Calculated properties

## thermal ALD of Rh on Rh(111) from Rh(EtCp)(CO)2, then CH3CH2OH, doses: 10 Pa for 2 s then 100 Pa for 10 s, with 5 s purges
a mean-field microkinetic model on RPBE//rev-vdW-DF2 (worse than guessing on published processes) results
remark: this model missed its lab check; the model has no sink for the precursor's carbon, so any that stays limits growth; unlimited, CVD-like growth from an endless supply of gas, with solid C favoured
net Rh atom uptake per ALD cycle at 400 °C: 92 atoms/nm²